Computed values

Within PBE0-D3(BJ), the gas-phase reaction AlH3(AsH3) → AlH3 + AsH3 is found to have a Al-As distance to the leaving ligand in the reactant of 2.627 Å, a total Wiberg-Mayer bond order to the leaving ligand of 0.55, a relaxed force constant of the bond that breaks of 50 N/m, a Bader charge on the leaving ligand in the reactant of 0.03 e and an electronic dissociation energy to unrelaxed fragments of 72 kJ/mol. the gas-phase reaction AlF3(AsH3) → AlF3 + AsH3 was studied in PBE0-D3(BJ), where its Al-As distance to the leaving ligand in the reactant equals 2.586 Å, its total Wiberg-Mayer bond order to the leaving ligand equals 0.48, its relaxed force constant of the bond that breaks equals 64 N/m, its Bader charge on the leaving ligand in the reactant equals 0.08 e and its electronic dissociation energy to unrelaxed fragments equals 106 kJ/mol.